| Compound | System | Functional | Remark | Result |
|---|---|---|---|---|
| a-InGaZnO4 model prepared by cooling at 270 K/ps | hydroxyl's O at interstitial H (charge +1) | LAK on r2SCAN geometries | such values missed their lab check; a learned potential made the glass; some sites include a lasting rearrangement of the glass | ¹⁷O C_Q magnitude (mean of the 6 sites with 1 In and 2 Zn neighbors) 5.72 MHz |
| amorphous In-Zn-O with In:Zn = 1:3 | O atom (of those within 4 Å) whose 1s level changes most at interstitial H (charge -1) | r2SCAN | such values missed their lab check; a learned potential made the glass; some sites may ionize in a larger cell; some sites aren't minima in HSE06; some sites include a lasting rearrangement of the glass; most sites probably have a lower form | absolute value of C_Q(¹⁷O), averaged over 28 sites 2.67 MHz; smallest absolute ¹⁷O quadrupole coupling constant C_Q among 28 sites 0.63 MHz; highest absolute value of C_Q(¹⁷O) across 28 sites 4.95 MHz; 1σ variation over 28 sites in the unsigned ¹⁷O NMR quadrupolar coupling C_Q 1.16 MHz; ¹⁷O C_Q magnitude (mean of the 7 sites with 2 In and 2 Zn neighbors) 1.93 MHz; ¹⁷O C_Q magnitude (mean of the 13 sites with 1 In and 3 Zn neighbors) 2.73 MHz |
| amorphous Ga-Zn-O with Ga:Zn = 1:1 | O atom (of those within 4 Å) whose 1s level changes most at an O vacancy holding two H (charge 0) | r2SCAN | such values missed their lab check; a learned potential made the glass; some sites include a lasting rearrangement of the glass | absolute value of C_Q(¹⁷O), averaged over 8 sites 4.79 MHz; smallest absolute ¹⁷O quadrupole coupling constant C_Q among 8 sites 2.53 MHz; highest absolute value of C_Q(¹⁷O) across 8 sites 5.54 MHz; 1σ variation over 8 sites in the unsigned ¹⁷O NMR quadrupolar coupling C_Q 1.06 MHz |
| amorphous In-Ga-O with In:Ga = 1:1 | O atom (of those within 4 Å) whose 1s level changes most at an O vacancy holding two H (charge 0) | HSE06 on r2SCAN geometries | such values missed their lab check; a learned potential made the glass; some sites include a lasting rearrangement of the glass | absolute value of C_Q(¹⁷O), averaged over 8 sites 3.93 MHz; smallest absolute ¹⁷O quadrupole coupling constant C_Q among 8 sites 1.98 MHz; highest absolute value of C_Q(¹⁷O) across 8 sites 6.16 MHz; 1σ variation over 8 sites in the unsigned ¹⁷O NMR quadrupolar coupling C_Q 1.29 MHz |